1. RbBrF2 (R-3m): r2SCAN+rVV10 shear modulus 11.1 GPa, Young's modulus 29 GPa
2. dolomite-type BaSn(BO3)2: r2SCAN meta-GGA shear modulus 43 GPa, Young's modulus 114 GPa
3. silver tantalate (R-3c): r2SCAN meta-GGA shear modulus 81 GPa, Young's modulus 214 GPa
4. FrUTaO6 (P21): r2SCAN meta-GGA shear modulus 56 GPa, Young's modulus 138 GPa